First-principles data

| Formula | Space group | System | Theory | Remark | Result |
|---|---|---|---|---|---|
| gaseous TiCl3(OSiH3)⁻ | - | doublet, anion of: trichloro(siloxo)titanium | ωB97X-D3(BJ) | - | largest Cl–Ti–O bond angle 116 degrees |
| polar orthorhombic (Pca21) ZrO2 with Ga on 3.12% of the cation sites and Nb on 3.12% of the cation sites | - | zero stress, single Zr30GaNbO64 SQS, homogeneous polarization switching via Pbcm, O ions crossing the cation planes | DFT (PBEsol) | the same calculation in r2SCAN+rVV10 missed its lab check; real films switch at far lower fields | intrinsic coercive field for forward switching, from the steepest slope of the energy path 13.1 MV/cm; intrinsic coercive field for backward switching, from the steepest slope of the energy path 12.9 MV/cm |
| LuAg4 | I4/m | r2SCAN structure | LAK + Boltzmann transport with a constant mean free path | the same calculation in r2SCAN missed its lab check; a component's sign depends on the scattering that is assumed | weak-field ordinary Hall coefficient at 295 K with the magnetic field along the a axis 3.23 ×10⁻¹⁰ m³/C; ordinary part of the weak-field Hall coefficient at 295 K for H//c (RH < 0 if electron-like) 0.427 ×10⁻¹⁰ m³/C; directionally averaged low-field Hall coefficient R0 at T = 295 K 2.29 ×10⁻¹⁰ m³/C |
| cubic Y2O3 | Ia-3 | W interstitial | r2SCAN with HSE06 band edges | a lower state may be missing; spin-orbit coupling matters here, and is left out; less sure for a partly filled d or f shell; a charge may not be stable; the host's gap may be too narrow | (2+/1+) double donor level above the valence band 3.36 eV; (2+/1+) double donor level below the conduction band 2.30 eV |